Within PBEsol on r2SCAN geometries, Si on Cu's site at the top of the slip by 1/2[1-10] on (110) in Cu (space group Fm-3m) (remark: not checked against measurements) is found to have a segregation energy (on the site nearest the fault plane, negative if bound) of -0.239 eV.

Within LC-ωPBE-D3(BJ)/SMD//B3LYP-D4, the breaking of the Si-Ge bond in a cluster model of SiGe, SiH(GeH3)F-GeH3, on reaction with F⁻ in the aqueous phase (3 further explicit waters, etchant at 1 mol/L, associative path) (remark: this method missed its lab check; no saddle was found, so a constrained structure stands in for it; in ωB97M-V/SMD it lies below a neighboring minimum, so is no barrier from that side) is found to have a Gibbs energy of the first transition state relative to the separated reactants (Si-F forms, 25 °C) of 31.9 kJ/mol.

The Ti_Ga defect in zinc-blende gallium arsenide (net spin 0 μB at charge +1 and 1 μB at charge 0) was studied in HISS, where its mass-weighted displacement ΔQ between the charge states (+1/0) equals 1.58 amu^½ Å and its largest displacement of an atom between the charge states (+1/0) equals 0.06 Å.

The Mn-F pair (Mn on Al's site and F off-centre on a vacant Al site) in Al (space group Fm-3m) (108-site supercell, 3.32 Å apart, on lattice sites 2.82 Å apart, sharing 1 host neighbour, F beside 3 Al) was studied in r2SCAN meta-GGA, where its change in the relaxation volume on pairing equals 1.3 Å³, its largest displacement of a host atom equals 0.18 Å, its Bader charge of Mn equals -0.35 e, its shortest Mn-Al distance equals 2.71 Å, its displacement of Mn off the lattice site equals 0.11 Å and its Bader charge of F equals -1.05 e.

Within r2SCAN+rVV10, the etch step (*O)HfF3 + HF(g) + H2O(g) → *OH + HfF4(g) + H2O(g) (HF breaking the last Hf-O back bond, with H2O as the proton's relay; once the site has reacted with 2 HF; Hf in place of the reacting Si atom; the site also has a dative bond to *OH) on hydroxylated α-cristobalite SiO2(101) (4.9 OH/nm², single silanols) (1.63 nm² cell) (remark: this method missed its lab check on barriers; a barrierless path may exist; a higher saddle may lie on the way; the reference surface relaxed to a lower form; the saddle covers only a later part of the step; the saddle covers only part of the step) is found to have a reverse barrier (from an intermediate) of 0.39 eV.

Within DFT (PBEsol), Ce-substituted HfO2 with the tetragonal P42/nmc structure and an Ce cation fraction of 12.5% (clamped to the polar phase's (001) plane at +2% biaxial strain, in its own lowest orientation, one quasi-random Hf28Ce4O64 cell) (remark: not checked against measurements; the tetragonal cell is distorted, and is tetragonal only on average) is found to have a mean optical permittivity of 5.22.

Within transition-state theory on r2SCAN+rVV10, MoCl5 adsorbed on a full inhibitor layer of methanesulfonic acid (bound by MeSO3H + OH* → CH3SO3* + H2O; 3.6 per nm²) on amorphous Al2O3 with 7.2 OH per nm² (1.11 nm² cell) (remark: not checked against measurements; one patch of a glass that a learned potential made; the slab has a lower form; with estimated vibrations) is found to have a Arrhenius activation energy of molecular desorption (400 °C) of 1.05 eV, a log10 of the prefactor of molecular desorption in s⁻¹ (400 °C) of 19.4, a log10 of the rate constant of molecular desorption in s⁻¹ (250 °C) of 9.3, a log10 of the rate constant of molecular desorption in s⁻¹ (400 °C) of 11.5 and a log10 of the rate constant of molecular desorption in s⁻¹ (550 °C) of 13.0.

Within harmonic transition-state theory on r2SCAN+rVV10//rev-vdW-DF2, CH3CH2CH2CH3* dissociation to CH3CH2CH2CH2* + H* at the (111) surface of platinum (remark: the same calculation in rev-vdW-DF2 missed its lab check on barriers) is found to have a log10 of the forward rate constant in s⁻¹ (200 °C) of 7.0, a log10 of the forward rate constant in s⁻¹ (300 °C) of 7.9, a log10 of the forward rate constant in s⁻¹ (400 °C) of 8.5, a log10 of the backward rate constant in s⁻¹ (300 °C, per site at unit coverages) of 5.5 and a log10 of the reaction probability per collision from the gas (300 °C) of -1.5.

Within ωB97M-V//ωB97X-D3(BJ), gaseous CH3Cl (name: chloromethane) is found to have a vertical ionization energy of 11.26 eV and an adiabatic ionization energy of 11.11 eV.

Within RPBE//r2SCAN+rVV10, the etch reaction 1/2 In2O3(s) + 3 HCl(g) + 2 CH3CN(g) → InCl3(CH3CN)2(g) + 1.5 H2O(g) of crystalline In2O3 (space group Ia-3) (remark: only r2SCAN+rVV10 has a lab check's verdict) is found to have an overall reaction energy per atom removed of -2.02 eV.

P42/nmc-phase ZrO2 with 3.12% Si cation substitution and uncompensated vacancies on 1.56% of the O sites (stress-free, one quasi-random Zr31SiO63 cell) was studied in r2SCAN+rVV10, where its effective coordination number of Si equals 4.0, its mean bond length of Si equals 1.675 Å, its effective coordination number of Zr equals 6.6, its mean bond length of Zr equals 2.152 Å, its effective coordination number of O equals 3.2 and its mean bond length of O equals 2.120 Å.

Within optB86b-vdW on r2SCAN geometries, W on Nb's site in NbC (space group Fm-3m) (remark: not checked against measurements) is found to have a solution energy (against bulk W and bulk Nb) of 1.58 eV.